Simulation summary

[PBEsol] wurtzite magnesium telluride, (11-20) surface, t_film = 20.5 Å: valence band maximum below the vacuum level = 5.89 eV
[vdW-DF-cx] Li2PdAl (space group F-43m), Zn substituting for Al, 1 in 8 (remark: doubtful: it includes the strain energy of another functional's geometry): ΔE_sub = 0.30 eV
[PBE0@PBE] rhombohedral Sb2 Se2 Te1 (space group R3m), two-dimensional (2D) nanosheet, 2-layer stack: calculated electronic band gap = 1.02 eV
[PBEsol] GeSi3C3Sn (space group P3m1), neutral Cu interstitial, 32-atom cell: max. displacement of host atoms = 0.945 angstrom